r2SCAN+rVV10 gives one Bi adatom on a bare (010)-oriented NiSi surface (Pnma cell with its shortest axis along b) (remark: this method missed its lab check on barriers; the thin slab distorts; the surface is metastable, as it has a lower form) a hopping diffusion barrier in the second easiest direction of 0.671 eV.

RPBE predicts that a single Cu adatom on bare C54-TiSi2(001) (remark: the same calculation in r2SCAN+rVV10 missed its lab check on barriers; the adatom is only metastable, as it can enter the surface; a lower site may have been missed; the adatom is metastable, as it's lower once it enters or rearranges the surface; it may sink or react before it hops; the thin slab distorts; the surface is metastable, as it has a lower form) has a hopping diffusion barrier in the second easiest direction of 0.389 eV.